{"compound": "reaction Rh(cod)(Cp)* → Rh(Cp)* + cod* on Rh(111) precovered with 5.1 H per nm²", "system": "1.57 nm² cell, cod: 1,5-cyclooctadiene", "method": "optB88-vdW//rev-vdW-DF2", "remark": "the same calculation in rev-vdW-DF2 missed its lab check on clean surfaces' barriers; DFT didn't follow the whole path", "activation energy from the adsorbed reactant [eV]": 1.49}
{"compound": "the reaction Rh(CH2CHCH)* → Rh* + CH2CHCH* on Al/Rh-terminated RhAl(110) precovered with 11.9 Al per nm²", "system": "1.01 nm² cell", "method": "optB88-vdW//rev-vdW-DF2", "remark": "the same calculation in rev-vdW-DF2 missed its lab check on clean surfaces' barriers; the saddle has no imaginary mode on a rigid slab; the surface itself rearranges", "activation energy from the adsorbed reactant [eV]": 0.37, "reverse activation energy relative to the separately adsorbed products [eV]": 0.82}